reaction Al(C2H5)Br* → Al(C2H5)* + Br* on Al-terminated D023-ZrAl3(110) | rev-vdW-DF2 | r(Al···Br) of the scissile bond in the transition structure 3.08 Å | magnitude of the TS imaginary frequency with the slab atoms held fixed 45 cm⁻¹ | net adsorbate charge at the transition state from Bader analysis -0.72 e | ZPVE correction to the forward barrier height 0.00 eV